Calculated properties

Q: What does DFT-r2SCAN give for SrTiGe3 (#194)?
A: The formation enthalpy is -0.53 eV/atom.

Task: estimate the r²SCAN+rVV10 result for LiCuGa2Te4 (#82).
Answer: mean atomic volume 28.0 A^3/atom

Q: What does r²SCAN+rVV10 give for SnBiAs2 (R3m)?
A: The ρ × λ (worst axis) is 20.0 ×10⁻¹⁶ Ω m².

Task: estimate the DFT-HSE06 result for YAg2F5 (Pnma).
Answer: calculated minimum vertical gap between the valence and conduction bands 3.77 eV, calculated band-gap energy (incl. SOC) 3.65 eV and calculated min. direct gap (incl. SOC) 3.65 eV

Q: What does DFT-r2SCAN give for K2Ti4O9 (#12)?
A: The electron DOS effective mass is 5.8 m_e, the conduction-band effective DOS at 300 K is 3.5e+20 cm^-3, the energy of the next conduction band above the lowest one is 0.06 eV, the hole effective mass mh* is 13 m_e, the effective hole mass for density of states calculations is 12 m_e and the Nv at 300 K is 1e+21 cm^-3.

Q: What does r²SCAN+rVV10 give for C28H30N4O4 (P-1)?
A: The formation enthalpy is -0.16 eV/atom.

Q: What does r²SCAN+U give for Li2Mn3SbO8 (#12)?
A: The calculated VBM–CBM gap is 0.64 eV.

Task: estimate the DFT-r2SCAN result for Ba5Bi5O13 (#5).
Answer: formation enthalpy -2.01 eV/atom

Task: estimate the DFT-r2SCAN result for Mg5Pt2Bi2 (#64).
Answer: DOS(EF) 0.27 per eV per atom

Task: estimate the r²SCAN+rVV10 result for Tl4YAc3S8 (#166).
Answer: E_above_hull 54 meV per atom, E_coh per atom 4.82 eV/atom, density 6.47 g/cm^3 and formation energy E_f calculated with spin–orbit coupling (SOC) -1.666 eV/atom

Q: What does DFT-r2SCAN give for V6NiGa (#200)?
A: The formation enthalpy is -0.19 eV/atom.

Q: What does r²SCAN + SOC give for C12H8O2N4 (#12)?
A: The VB spin splitting is 0.00 meV, the coefficient α of the SOC-induced valence-band spin splitting is 0.00 eV Å, the CB spin splitting is 0.00 meV and the spin-splitting coefficient αCB is 0.00 eV Å.